Calculated properties

Task: estimate the HSE06 hybrid DFT result for tetragonal Ga3AgAs2Se2 [P-4m2, #115].
Answer: minimum direct CB1–CB2 splitting near the CBM (HSE06, up to 5 eV) 1.02 eV

Task: estimate the HSE06 hybrid DFT result for chalcopyrite BeSnAs2 [I-42d] (carriers: electrons).
Answer: minimum direct CB1–CB2 splitting near the CBM (HSE06, up to 5 eV) 0.12 eV

Task: estimate the HSE06 hybrid DFT result for chalcopyrite-type zinc germanium phosphide (carriers: electrons).
Answer: minimum direct CB1–CB2 splitting near the CBM (HSE06, up to 5 eV) 0.00 eV

Task: estimate the HSE06 hybrid DFT result for chalcopyrite copper aluminum ditelluride.
Answer: minimum direct CB1–CB2 splitting near the CBM (HSE06, up to 5 eV) 0.00 eV